Simulation summary

RPBE-D3//r2SCAN+rVV10 gives dicobalt hexacarbonyl tert-butylacetylene adsorbed on bare AlN(10-10) (coverage 0.59 per nm², intact) (remark: not checked against measurements; at best metastable, as a reacted form is lower in r2SCAN+rVV10) an adsorption energy, defined as E(adsorbate/surface) − E(surface) − E(free adsorbate) of -4.63 eV. r2SCAN with a full core hole gives an O atom (neighbours Ga at 1.83 Å (which has 4 O), Zn at 1.89 Å (4 O), Zn at 1.95 Å (4 O)) in a-InGaZnO (In:Ga:Zn = 1:1:2) (defect-free, quenched sample 1, 1 eV broadening, energy scale calibrated to ZnO's measured peak) (remark: such values missed their lab check; a learned potential made the glass) a rising-edge energy at 0.25 Mb in the O K-edge absorption spectrum of 532.38 eV, an absorption-weighted mean photon energy ⟨E⟩ at the O K edge from 528 to 548 eV of 538.58 eV, a location of the 1st of 4 maxima in the O K-edge absorption cross-section of 534.5 eV, an energy position of oxygen K-edge XANES peak 2 of 4 of 536.2 eV, an energy of the 3rd of 4 peaks in the O K-edge XAS spectrum of 541.7 eV and a position of the 4th of 4 absorption peaks at the O K edge of 546.0 eV. transition-state theory on rev-vdW-DF2//r2SCAN+rVV10 predicts that the reaction O-H* + HfCp(NMe2)3 → O-Hf(C5H5)(NMe2)2* + HNMe2 (HfCp(NMe2)3 = (cyclopentadienyl)tris(dimethylamido)hafnium) at a full inhibitor layer of (dimethylamino)trimethylsilane (bound by SiMe3(NMe2) + H* → SiC3H9* + C2H7N; 2.5 per nm²), less one molecule per cell, on non-crystalline HfO2 with 6.7 surface OH groups per square nanometer (1.19 nm² cell, gas at 10 Pa) (remark: not checked against measurements; one patch of a glass that a learned potential made; with estimated vibrations) has a log10 of the net rate per site in s⁻¹ at 150 °C, ignoring competing reactions of -6.6, a log10 of the net rate per site in s⁻¹ at 250 °C, ignoring competing reactions of -6.8 and a log10 of the net rate per site in s⁻¹ at 350 °C, ignoring competing reactions of -6.9. transition-state theory on HSE06-D3(BJ)//r2SCAN+rVV10 with a CCSD(T) cluster correction gives the reaction SiH3Cl(g) → SiH2Cl* + H* (dissociative adsorption) at two bonded surface atoms (bare Ge and bare Ge) on otherwise hydrogen-covered germanium (110) surface (1.36 nm² cell) (remark: r2SCAN+rVV10 missed its lab check on barriers) a log10 r (r in s⁻¹ per free site), from the gas phase at 1 Torr and 300 °C of -2.0, a log10 r (r in s⁻¹ per free site), from the gas phase at 1 Torr and 400 °C of -1.4, a log10 r (r in s⁻¹ per free site), from the gas phase at 1 Torr and 500 °C of -1.0, a log10 of the rate constant in s⁻¹ from the adsorbed state at 300 °C of 5.5, a log10 of the rate constant in s⁻¹ from the adsorbed state at 400 °C of 6.4 and a log10 of the rate constant in s⁻¹ from the adsorbed state at 500 °C of 7.1. PBE0-D3(BJ)//ωB97X-D3(BJ) gives the gas-phase dissociative ionization e⁻ + AsMe2(SMe) → AsMe2⁺ + SMe + 2 e⁻ (remark: not checked against measurements) a thermodynamic threshold energy at 0 K of 10.45 eV. HSE06-D3//r2SCAN+rVV10 predicts that AlHMe2 adsorbed on a free monolayer of MoS2 (coverage 0.72 per nm², intact) (remark: not checked against measurements; counts from the monomer, though the vapour can be largely dimers) has an adsorption energy, defined as E(adsorbate/surface) − E(surface) − E(free adsorbate) of -0.79 eV. RPBE//rev-vdW-DF2 gives CH3N(CH)CH on Al/Ir-terminated IrAl(110) (remark: the same calculation in rev-vdW-DF2 missed its lab check) an energy of formation from CH4(g), NH3(g) and H2(g) of 3.98 eV. rev-vdW-DF2//r2SCAN+rVV10 gives the etch step (*Si)2(*SiH)SiI + HI(g) → (*Si)2SiI2 + *SiH2 (HI breaking the Si-Si dimer bond) on Si(100)-(2×1), with one H on each dimer atom (1.18 nm² cell) (remark: not checked against measurements) a product energy minus the sum of the isolated reactant energies of -0.21 eV. transition-state theory on optB88-vdW//r2SCAN+rVV10 gives tetrakis(dimethylamido)hafnium adsorbed on a full inhibitor layer of methanesulfonic acid (bound by MeSO3H → CH3SO3* + ½ H2; 6.1 per nm²) on bare W(110) (1.48 nm² cell, gas at 10 Pa) (remark: not checked against measurements; with estimated vibrations) a log10 θ_eq of the intact molecule at 250 °C, neglecting reactions of -6.9. HSE06 on r2SCAN geometries gives an In atom (with a share of the trapped electrons; neighbours O at 2.12, 2.13, 2.16 and 2.26 Å; nearest metal Zn at 3.07 Å; 1.88 Å from the defect) at an O vacancy (charge 0; the missing O was bonded to 3 In; nearest metals In at 1.8 Å, In at 1.9 Å, In at 2.5 Å, In at 3.2 Å and Zn at 3.5 Å) in a-InGaZnO (In:Ga:Zn = 2:1:2) (remark: such values missed their lab check, which had only other elements; a learned potential made the glass) a nuclear quadrupole interaction constant C_Q(¹¹⁵In) of -68 MHz and an EFG asymmetry parameter η of 0.65. r2SCAN-D4/SMD//B3LYP-D4 with no outer waters gives the ligand-exchange reaction [Cu(C3H4N2)(H2O)3]⁺ + C3H4N2 → [Cu(C3H4N2)2]⁺ + 3 H2O in aqueous solution (ligand, in any protonation state: pyrazole) (remark: the same calculation in ωB97M-V/SMD missed its lab check; the method's mean absolute error on like measurements is 8.8 log units) a log K for binding at 25 °C of 6.2. r2SCAN + Boltzmann transport with a constant mean free path predicts that Nb3Se4 in P6_3/m, No. 176 (r2SCAN structure) (remark: this method missed its lab check; the mean Hall coefficient's sign depends on the scattering that is assumed; so anisotropic that a polycrystal's value can lie far from the mean) has an ordinary Hall effect (OHE) coefficient in a weak a-axis magnetic field at 295 K (negative for electrons) of -1.98 ×10⁻¹⁰ m³/C, an ordinary part of the weak-field Hall coefficient at 295 K for H//c (R_H < 0 if electron-like) of -51.8 ×10⁻¹⁰ m³/C and an orientation-averaged normal Hall coefficient at 295 K (low field, negative for n-type conduction) of -18.6 ×10⁻¹⁰ m³/C. r2SCAN meta-GGA predicts that an O atom (neighbours Ga at 1.84 Å (which has 5 O), Ga at 1.85 Å (3 O), Ga at 1.90 Å (5 O); 2.99 Å from the defect) at interstitial H (charge -1; as H on metal; nearest metals Ga at 1.5 Å, Ga at 2.7 Å, Ga at 2.9 Å, Ga at 3.1 Å and Ga at 3.4 Å) in amorphous-phase Ga2O3 (remark: not checked against measurements; a learned potential made the glass; usually not the lowest form at this charge; without the cell's charged background, about 0.2 eV higher per unit of positive charge; with the core hole its sign may differ) has an O 1s XPS binding energy shift (initial-state approximation) referenced to the mean of all O sites in the defect-free film of -0.17 eV and an O 1s binding energy shift without final-state effects, relative to the same atom in the absence of the defect of -0.55 eV. vdW-DF2 gives atomic F adsorbed on bare tetragonal W2N(001), of the β-Mo2N type (coverage 0.68 per nm²) (remark: may include a relaxation of the slab itself; the clean slab may have lower forms; the surface is metastable, as it has a lower form; a bond of the surface opens) a shortest interfacial F-W bond, adsorbate F to substrate W of 1.98 angstrom. RPBE//rev-vdW-DF2 gives the reaction Mo(CH2CHCH2)Cp(CO)2* → Mo(cyclo[CCHCHCHCH])(CH2CHCH2)(CO)2* + H* on Mo(321) (remark: this method puts whole depositions too far uphill) a reaction energy for separately adsorbed reactants and products of -0.88 eV. optB88-vdW//rev-vdW-DF2 gives the reaction CH3C* → CH2C* + H* on Si-terminated MnP-type RhSi(011) (axes b < a < c) (remark: the same calculation in rev-vdW-DF2 missed its lab check) an activation barrier relative to the adsorbed reactant of 0.66 eV. r2SCAN+rVV10 gives wurtzite AlN with Sc on 41.7% of the cation sites ((0001) film at -2% biaxial strain, one quasi-random Al28Sc20N48 cell, uniform polarization reversal through the layered hexagonal structure) (remark: this method missed its lab check; real films switch at far lower fields) an ideal coercive field from the steepest point of the switching energy profile, forward of 26.7 MV/cm and a backward intrinsic coercive field (maximum-slope estimate from the switching path) of 26.9 MV/cm. r2SCAN+rVV10 predicts that Mg/Ti co-substituted wurtzite Al0.75Sc0.25N with cation-site fractions of 8.33% Mg and 8.33% Ti (stress-free, one quasi-random Al28Sc12Ti4Mg4N48 cell, single domain) has a clamped-ion piezoelectric constant e33 of -0.53 C/m², a piezoelectric tensor component e33, internal-displacement contribution of 3.10 C/m² and a clamped-ion elastic constant C33 of 356 GPa. PBE0-D3(BJ) on r2SCAN+rVV10 geometries predicts that the reaction Si-Si + HF → Si-F + H-Si of one molecule with one Si-Si bond in hydrogenated amorphous silicon, with 10% H (modelled as H12Si108) (mean over 2 typical bonds) (remark: the same calculation in r2SCAN+rVV10 missed its lab check on reaction energies; a learned potential made the glass; some cells of the glass have a lower form; many such bonds gave no path) has a net reaction energy E_rxn (reference: molecule in vacuum and empty glass matrix, negative values favorable) of -0.03 eV. B2GP-PLYP-D3(BJ)//ωB97X-D3(BJ) predicts that the gas-phase dissociation Co(OMe)2 → Co(OMe) + OCH3 (remark: not checked against measurements; a ground state's spin is unsure) has a bond dissociation energy at 0 K of 4.07 eV. ωB97M-V//ωB97X-D3(BJ) gives gaseous AlH(NMe3) (name: hydrido(trimethylamine)aluminium) (remark: not checked against measurements) a first vertical ionization energy of 6.58 eV and an adiabatic ionisation potential (AIP) of 6.27 eV. HISS gives a regular Si-O bond near the interface of HfO2/SiO2 on Si(001) (1.7 Å into the amorphous SiO2 from interface 1, the upper (001) face of Si against SiO2, total charge 0, reaction: among the atoms of Si-O + H2, a step that breaks Hf-H and H-H and forms O-H and Si-H) (remark: one path at one site in one model; not checked against measurements) a reaction energy of 2.02 eV. HSE06 hybrid DFT gives Mg on Si's site in 4H-SiC in P63mc (on the quasi-cubic site of Si, net spin 1 μB at charge -1 and 0 μB at charge -2) (remark: such energies were too low in their lab check) an E_em for electron capture at q = -1 (vertical, if radiative) of 1.58 eV, a vertical photoionization energy for electron emission from charge state -2 of 2.32 eV, a vertical optical emission energy, defect to valence band, charge -2 before capture of 0.82 eV and a vertical valence-band-to-defect transition energy, initial charge -1 of 1.56 eV. DD-PBE0 on HSE06 geometries predicts that a defect pair of a gallium vacancy and a tin-on-indium substitution (V_Ga–Sn_In) in InGaZnO4 in P2/m, No. 10 (Ga and Zn ordered in rows, charge -1, spin 1/2, on the In site with 6 O at a mean 2.19 Å, about C1 symmetry, nucleus: Zn with 4 O at 1.94 to 2.00 Å, 1.97 Å from the atom with the most spin) (remark: the isotropic part lacks core polarization) has a ⁶⁷Zn isotropic hyperfine interaction A_iso of -17.7 MHz and a ⁶⁷Zn anisotropic hyperfine constant b (A∥ = a + 2b) of -1.84 MHz. ωB97M-V//ωB97X-D3(BJ) predicts that the gas-phase reaction MoCl5 + SiF(OSiH3)3 → MoCl4F + SiCl(OSiH3)3 (second reactant: a molecular model of a fluoride; surface modeled: silica) (remark: not checked against measurements) has a reaction enthalpy ΔH_r (298 K) of 33.7 kJ mol⁻¹, a reaction Gibbs free energy (T = 100 °C, p = 1 bar) of 27.4 kJ mol⁻¹, a reaction Gibbs free energy (T = 200 °C, p = 1 bar) of 26.0 kJ mol⁻¹, a reaction Gibbs free energy (T = 300 °C, p = 1 bar) of 24.7 kJ mol⁻¹ and a reaction Gibbs free energy (T = 400 °C, p = 1 bar) of 23.5 kJ mol⁻¹. B3LYP-D4/C-PCM with 12 explicit outer waters gives aqueous [HfF2(OH)4]²⁻ (octahedral, singlet) a mean bond length ⟨Hf–F⟩ of 2.083 angstrom, a mean Hf–OH bond distance of 2.100 angstrom, a number of hydrogen bonds donated to outer-sphere water molecules of 4 and a number of H-bonds accepted by the solute from the outer waters of 10. B2GP-PLYP-D3(BJ)//ωB97X-D3(BJ) predicts that the gas-phase dissociative ionization e⁻ + Mg(NEt2)(OH) → Mg(OH) + NEt2⁺ (rearranged) + 2 e⁻ (remark: not checked against measurements) has a thermodynamic threshold energy at 0 K of 8.06 eV. r2SCAN ΔSCF on HSE06 geometries gives an N atom (bonded to 4 Ga at 1.89 to 2.05 Å; 4.7 Å from the defect's centre; 1.2 Å into the GaN from the interface at the N face (000-1) of GaN) at an N vacancy (charge +3; 5.9 Å into the GaN from the interface at the N face (000-1) of GaN) in a stack of GaN with SiO2 films on its polar faces (remark: atoms' shifts narrowly missed their lab check; one small model of the interface; not converged with the cell's size) a N 1s XPS chemical shift relative to the average binding energy inside defect-free GaN of 0.40 eV. HSE06 on r2SCAN geometries predicts that a Ga atom (bonded to 4 O; 3.24 Å from the defect) at interstitial H (charge -1; as a hydroxyl; nearest metals In at 2.4 Å, Ga at 2.5 Å, In at 2.5 Å, In at 2.7 Å and Ga at 3.0 Å) in amorphous indium gallium oxide with an atomic In:Ga ratio of 1:1 (remark: such values missed their lab check; a learned potential made the glass; metals trap two of the electrons, and in HSE06 such forms are almost never as stable as charge +1; includes a lasting rearrangement of the glass) has a ⁷¹Ga NMR quadrupolar coupling parameter C_Q of -7.1 MHz. r2SCAN+rVV10 predicts that one Pd atom on a free-standing 1H-MoSe2 monolayer with a top-bottom Se vacancy pair at the closest possible separation (where it lands) has a q_Bader(Pd) of -0.18 e, a μ_Pd (Hirshfeld) of 0.00 Bohr magnetons, a total spin moment M_tot of 0 Bohr magnetons and a nearest-neighbour Pd–Mo distance of 2.66 angstrom. ωB97M-V/SMD//B3LYP-D4 predicts that Si–C scission (cluster: Si(OSiH3)2(OH)-CH3, model for: low-k OSG, etchant: aq. HF2⁻) (3 further explicit waters, etchant at 1 mol/L, associative path) (remark: this method missed its lab check) has a Gibbs free energy of association of the separated reactants into the reactant complex at 25 °C of 24.3 kJ mol⁻¹, a Gibbs free energy of the first transition state (Si-F bond formation and H transfer) relative to the separated reactants at 25 °C of 78.7 kJ mol⁻¹, a Gibbs free energy of the intermediate (adduct) relative to the separated reactants at 25 °C of 51.3 kJ mol⁻¹, a free energy of the second transition state (Si–C bond breaking and hydrogen transfer) relative to the isolated reactants at 25 °C of 158.8 kJ mol⁻¹ and a G_rel of the product complex (25 °C, reference: infinitely separated reactants) of -77.4 kJ mol⁻¹. CCSD(T)//ωB97X-D3(BJ) gives the gas-phase dissociative electron attachment e⁻ + SeCl(OEt) → Se(OEt)⁻ + Cl (remark: not checked against measurements) a thermodynamic threshold energy at 0 K of 0.76 eV.